{"compound": "Al₂InPAs₂", "space_group": "Cm", "method": "SevenNet-0+D3(BJ) (machine-learned potential)", "remark": "without LO-TO splitting", "highest-frequency Γ mode without LO–TO splitting [cm⁻¹]": 400}
{"compound": "AlGaIn₂Sb₄", "space_group": "P3m1", "method": "PBEsol", "remark": "without LO-TO splitting", "highest-frequency Γ mode without LO–TO splitting [cm⁻¹]": 309}
{"compound": "TiTaGe2Si2", "space_group": "F222", "method": "MACE-MPA-0 (machine-learned potential)", "remark": "without LO-TO splitting", "highest-frequency Γ mode without LO–TO splitting [cm⁻¹]": 327}
{"compound": "ZnSiN2", "space_group": "R3m", "method": "PBE", "remark": "without LO-TO splitting", "highest-frequency Γ mode without LO–TO splitting [cm⁻¹]": 985}
{"compound": "InGaAlN3", "space_group": "P21", "method": "SevenNet-l3i5 (machine-learned potential)", "remark": "without LO-TO splitting", "highest-frequency Γ mode without LO–TO splitting [cm⁻¹]": 671}
{"compound": "ordered InSe₀.₇₅S₀.₂₅", "space_group": "C2/m", "method": "PET-OMAD-S+D3(BJ) (machine-learned potential)", "remark": "without LO-TO splitting", "highest-frequency Γ mode without LO–TO splitting [cm⁻¹]": 282}
{"compound": "Al₂Ga₂InSb₅", "space_group": "R3m", "method": "PBEsol", "remark": "without LO-TO splitting", "highest-frequency Γ mode without LO–TO splitting [cm⁻¹]": 318}
{"compound": "Ga₅InP₆", "space_group": "Cm", "method": "MACE-MPA-0 (machine-learned potential)", "remark": "without LO-TO splitting", "highest-frequency Γ mode without LO–TO splitting [cm⁻¹]": 360}
{"compound": "NbScC₂", "space_group": "R-3m", "method": "PBE", "remark": "without LO-TO splitting", "highest-frequency Γ mode without LO–TO splitting [cm⁻¹]": 683}
{"compound": "Al₃NbTi₂", "space_group": "P-3m1", "method": "MACE-MPA-0 (machine-learned potential)", "remark": "without LO-TO splitting", "highest-frequency Γ mode without LO–TO splitting [cm⁻¹]": 328}
{"compound": "YBe₂N₂Br", "space_group": "P-6m2", "method": "PET-OMat-S (machine-learned potential)", "remark": "without LO-TO splitting", "highest-frequency Γ mode without LO–TO splitting [cm⁻¹]": 609}
{"compound": "Nb4CN2", "space_group": "I-4m2", "method": "PBEsol", "remark": "without LO-TO splitting", "highest-frequency Γ mode without LO–TO splitting [cm⁻¹]": 630}
{"compound": "β-Sn3N4", "space_group": "P63/m", "method": "PET-OMat-S (machine-learned potential)", "remark": "without LO-TO splitting", "highest-frequency Γ mode without LO–TO splitting [cm⁻¹]": 734}
{"compound": "Ni₂Pd", "space_group": "P-3m1", "method": "PBEsol", "remark": "without LO-TO splitting", "highest-frequency Γ mode without LO–TO splitting [cm⁻¹]": 273}
{"compound": "Cu₆Ni", "space_group": "C2/m", "method": "MACE-MPA-0 (machine-learned potential)", "remark": "without LO-TO splitting", "highest-frequency Γ mode without LO–TO splitting [cm⁻¹]": 238}
{"compound": "SnMg₂SiN₄", "space_group": "I-4", "method": "PET-OMat-S (machine-learned potential)", "remark": "without LO-TO splitting", "highest-frequency Γ mode without LO–TO splitting [cm⁻¹]": 748}